DFT results

Si3CO8 [C2]; r2SCAN; formation energy referenced to the P1 phases of SiO2 and CO2 45.87 meV/atom
SiC3O8 [C2]; SevenNet-0 (machine-learned potential) (remark: doubtful: the cell and its end members may not have kept one structure); formation energy referenced to the P1 phases of SiO2 and CO2 23.08 meV/atom